Computed values

At the HSE06 on r2SCAN geometries level, an H atom (of a hydroxyl; nearest O at 0.993 and 1.69 Å; its O has Zn at 2.01 Å (which has 3 O), In at 2.12 Å (5 O), In at 2.62 Å (7 O)) at an O vacancy holding two H (charge +2; as one H on metal and a hydroxyl; the missing O was bonded to 1 In and 3 Zn; nearest metals Zn at 1.9 Å, Zn at 2.0 Å, In at 2.2 Å, Zn at 2.2 Å and Zn at 2.8 Å) in a-In-Zn-O (cation ratio In:Zn = 1:2) (remark: such values missed their lab check, which had only other elements; a learned potential made the glass) shows a quadrupole coupling C_Q of ²H of 0.208 MHz and a field-gradient asymmetry η of 0.08.